At the DFT-LDA level, Ti6C5 (10-1) in C2/m shows a surface energy of 2.30 J/m2.
According to r²SCAN, Pt3Li2B in P4332 has a formation energy of -0.60 eV/atom.
At the r²SCAN+rVV10 level, MnLaSb3 in Pbcm (elements: Mn and Sb) (remark: another defect is cheaper) shows an energy of the cheapest swap of Mn and Sb of 3.04 eV.
According to r²SCAN, Zr3Si2 in P4/mbm has a bulk modulus of 137 GPa.